First-principles data

With DFT-LDA, we obtain for a substitutional Sb impurity at the Ge site (Sb$_{\mathrm{Ge}}$) (next to 2 Ge and 2 Sn) in Ge1 Sn1 (space group No. 115) (1 of 16 replaced) a substitution energy of 0.26 eV. Calculations on Ru4Si3Ge (space group R3) with HSE06 hybrid DFT yield an atomic volume of 13.2 Å³/atom. Calculations on the (010) surface of In2GaP2As (space group Cm) (8.2 Å film) with DFT (PBEsol) yield a surface formation energy of 0.64 J m-2. Calculations on a substitutional Sc impurity at the Fe site (Sc$_{\mathrm{Fe}}$) in Fe1 La2 Li1 O6 (space group No. 148) (1 of 4 replaced) with vdW-DF-cx (remark: not the ground state) yield a M$_{tot}$ per cell of 7.092 Bohr magnetons and a highest spin moment of any atom of 2.299 Bohr magnetons. Calculations on As5 Ga4 In3 P2 (space group No. 8) with HSE06 hybrid DFT yield an average distance from Ga to its 4 nearest neighbors of 2.465 Å. With DFT (PBEsol), we obtain for a neutral Ge vacancy (V$_{\mathrm{Ge}}$) (site 1 of 2) in C1 Ge3 Si4 (space group No. 25) (vs. pure elements, 32 atoms/cell) (remark: doubtful: it includes the strain energy of another functional's geometry) an energy of formation of 1.58 eV. Calculations on a substitutional Rh impurity at the Ta site (Rh$_{\mathrm{Ta}}$) in cubic double perovskite Sr$_2$AlTaO$_6$ (1 of 4 replaced) with r2SCAN meta-GGA (remark: doubtful: the run may have ended in a false, metastable or unconverged electronic or spin state) yield a substitution energy of 9.69 eV. With r2SCAN meta-GGA, we obtain for Hf5MoFe4 (space group P4/mmm) a heat of formation of -0.07 eV/atom. Calculations on a slab model of the (010) surface of In3 Ir1 Rh2 (≈13-Å-thick layer, film plane {110} in the underlying cubic frame, outermost In exchanged for Tl) with HISS+SOC yield a calculated electronic band gap of 0.00 eV. With BEEF-vdW, we obtain for a substitutional Sb impurity at the Si site (Sb$_{\mathrm{Si}}$) (site 2 of 4) in Ge3 Si2 Sn2 (space group No. 8) (1 of 12 replaced) (remark: doubtful: it includes the strain energy of another functional's geometry) a substitution energy of 0.44 eV. With r2SCAN meta-GGA, we obtain for a neutral Te-on-S antisite (site 3 of 3) in Pd4Te5S3 (space group P3m1) (36-atom cell, from the pure elements) (remark: doubtful: it includes the strain energy of another functional's geometry) an energy of formation of -0.39 eV. Calculations on Ca3BiO6 (space group R-3) with vdW-DF3-opt2 yield a density of states within about 0.4 eV of the Fermi energy of 0.995 states/eV per atom. Calculations on a substitutional Ti impurity at the Al site (Ti$_{\mathrm{Al}}$) (site 6 of 6) in Al6 As5 Sb1 (space group No. 156) (1 of 24 replaced) with DFT-LDA yield a M$_{tot}$ per cell of 1 Bohr magnetons and a highest spin moment of any atom of 0.996 Bohr magnetons. With HISS, we obtain for a neutral Zr vacancy in Sr2ScZrO6 (space group P21/c) (40-atom cell) a density of states within about 0.4 eV of the Fermi energy of 0.587 states/eV per atom. With HSE06 hybrid DFT, we obtain for a neutral Al vacancy (V$_{\mathrm{Al}}$) (12-fold site) in Al3 Pt1 (space group No. 63) (32-atom cell, Al-rich growth conditions) (remark: doubtful: it includes the strain energy of another functional's geometry) an energy of formation of 1.62 eV. Calculations on a (100) slab of Ag1 Ga1 O4 Zn2 (space group No. 121) (12.0 Å thick) with HSE06 hybrid DFT yield a CBM depth below vacuum of 5.84 eV.